Calculated properties

When the ring-opening step cyclo[C(CH2CH3)(O)CHCHCHCH]* -> CH3CH2C(O)CHCHCHCH* on the Mo(110) surface is calculated with RPBE//rev-vdW-DF2, the forward activation barrier from the adsorbed reactant is 0.82 eV.

We ran DD-RSH-CAM on Ru substituting for Y (Ru_{Y}) in YAG (yttrium aluminum garnet) [No. 230] (remark: less sure for a partly filled d or f shell; the host's gap may be too wide) and found that its (-1/-2) defect level above the top of the valence band is 7.12 eV and its (-1/-2) defect level below the bottom of the conduction band is 0.97 eV.